First-principles data

formula & space group & system & theory & remark & result \\
\hline
reaction Hf(N(CH3)2)3N* → Hf(N(CH3)2)3* + N* on Hf/N-terminated HfN(100) & - & - & RPBE//rev-vdW-DF2 & this method puts whole depositions too far uphill; the program warned about an electronic state & reaction energy with each species adsorbed separately 2.70 eV \\
Hf$_{0.5}$Zr$_{0.5}$O$_{2}$:La,Ta (6.25 and 6.25 cat%, respectively) in the monoclinic P21/c phase & - & lattice-matched to the polar phase's (001) plane under 0% biaxial strain, own minimum-energy orientation, cation disorder from a single Hf$_{14}$Zr$_{14}$La$_{2}$Ta$_{2}$O$_{64}$ SQS & r2SCAN+rVV10 & - & average transverse effective charge Z*$_{T}$ of La 4.34 e; average transverse effective charge Z*$_{T}$ of Hf 5.20 e; average transverse effective charge Z*$_{T}$ of Zr 5.29 e; average transverse effective charge Z*$_{T}$ of Ta 6.28 e; average transverse effective charge Z*$_{T}$ of O -2.63 e \\
α-cristobalite SiO2(101) with 4.9 Si-H per nm² & - & tricarbonyl(trimethylenemethane)ruthenium adsorbed, 1.63 nm² cell, gas at 10 Pa & transition-state theory on HSE06-D3(BJ)//r2SCAN+rVV10 & not checked against measurements & log10 θ$_{mol}$,eq (fractional, non-reactive) at 250 °C -9.0 \\
O$_{2}$ on the unpassivated, Ti-terminated (111) surface of TiN & - & coverage 1.08 per nm², reacted: split into 2 × O (on Ti), 1 O-O bond opened & RPBE & the same calculation in r2SCAN+rVV10 missed its lab check; the program warned about an electronic state; may include a change of the slab's magnetic state; the slab's magnetism is unchecked & adsorption energy with surface reaction, referenced to the gas-phase molecule (exothermic negative) -10.24 eV \\
amorphous InGaZnO4 of low density (5.53 g/cm³) & - & O atom (bonded to 1 In and 2 Ga; 3.45 Å from the defect) at interstitial H (charge -1; as a hydroxyl; nearest metals Zn at 2.4 Å, Zn at 2.5 Å, Zn at 2.6 Å, In at 3.3 Å and Ga at 3.4 Å) & LAK on r2SCAN geometries & such values missed their lab check; a learned potential made the glass; it may ionize in a larger cell; metals trap two of the electrons, and in HSE06 such forms are almost never as stable as charge +1; includes a lasting rearrangement of the glass; the sign means little, as η is near 1 & ¹⁷O quadrupole coupling constant (C_Q) 4.15 MHz \\
Ta-doped InGaZnO$_{4}$ (R3m, 25% of In sites substituted, 3.1×10²¹ cm⁻³) & - & crystalline, Ga and Zn in distinct layers, ordered neutral dopants, lattice constants fixed at pristine r2SCAN values, SOC neglected & TASK on r2SCAN geometries & not checked against measurements; dopant states pin the Fermi level, so the carrier count is an estimate & dopant-induced VB edge shift (host-core reference) 0.031 eV; spectral weight retained by the valence band edge 97 %; Ta share of the VB edge 0.1 %; valence band edge spin splitting (minority minus majority) 0.002 eV; doping-induced conduction band edge shift (aligned at the host cores) -0.035 eV; remaining spectral weight at the bottom of the conduction band 83 % \\
Mg$_{3}$Ir & #185 & r2SCAN-optimized geometry & HSE06 + Boltzmann transport with a constant mean free path & not checked against measurements & transverse ordinary magnetoresistance Δρ/ρ$_{0}$ (three-axis mean, B × mean free path = 100 T·nm) 8.5 %; transverse ordinary magnetoresistance Δρ/ρ$_{0}$ (three-axis mean, B × mean free path = 1000 T·nm) 110 %; ordinary (orbital) longitudinal magnetoresistance averaged over three axes at a field–mean-free-path product of 100 T nm 3.3 %; ordinary (orbital) longitudinal magnetoresistance averaged over three axes at a field–mean-free-path product of 1000 T nm 33 % \\
H at the coincidence interface of Cu(111) with Ru(0001) & - & one solute atom per 0.72 nm², matched at 13:12 surface cells, rotated by 16.1°, Ru strained by -2.7% and -2.7% & r2SCAN & not checked against measurements; an idealized interface, with no sites tried inside the Ru & ΔE$_{seg}$ for the lowest-energy segregation site, bulk Cu interstitial reference (negative = attractive) -0.34 eV \\
rock-salt NbC & - & - & r2SCAN & not checked against measurements & Nb-s fraction of the projected DOS at the Fermi energy 1 %; percentage Nb d character of the projected density of states at the Fermi level 75 %; C-s fraction of the projected DOS at the Fermi energy 2 %; percentage C p character of the projected density of states at the Fermi level 23 % \\
polar o-Hf$_{0.5}$Zr$_{0.5}$O$_{2}$ co-doped with cation-site Ta (6.25%) and anion-site N (3.12%) & - & fully relaxed at zero stress, one Hf$_{15}$Zr$_{15}$Ta$_{2}$O$_{62}$N$_{2}$ special quasirandom structure, uniform switching path that exchanges the polar and spacer layers & PBEsol & not checked against measurements & total energy change on polarization reversal with the dopant configuration frozen 16.6 meV per formula unit; c-axis spontaneous polarization, half the polarization change on switching 54.6 μC/cm2 \\
a-HfO$_{2}$ with an OH site density of 6.7 sites/nm² & - & (cyclopentadienyl)tris(dimethylamido)hafnium adsorbed on a full inhibitor layer of (dimethylamino)trimethylsilane (bound by SiMe3(NMe2) + H* → SiC3H9* + C2H7N; 2.5 per nm²), less one molecule per cell,, 1.19 nm² supercell & transition-state theory on rev-vdW-DF2//r2SCAN+rVV10 & not checked against measurements; one patch of a glass that a learned potential made; with estimated vibrations & activation energy of non-dissociative desorption at 250 °C (Arrhenius) 0.85 eV; log10 of the first-order rate constant for molecular desorption in s⁻¹ at 150 °C 9.0; log10 of the first-order rate constant for molecular desorption in s⁻¹ at 250 °C 10.9; log10 of the first-order rate constant for molecular desorption in s⁻¹ at 350 °C 12.2 \\
Si–O bond-breaking reaction in the etching of SiO$_{2}$ by aqueous OH⁻ with N(CH$_{3}$)$_{4}$⁺, modeled by the Si(OH)$_{3}$-OSi(OH)$_{3}$ cluster & - & microsolvated by 3 additional H2O, c(preassociated etchant) = 1 mol/L, associative path & PBE0-D3(BJ)/SMD//B3LYP-D4 & this method missed its lab check & Gibbs free energy of activation ΔG‡ at 25 °C for the greatest climb from the reactants or any previously reached minimum 58.1 kJ/mol; log10 k (Eyring, per bond, k in s⁻¹, 25 °C, 1 M preassociated etchant) 2.6 \\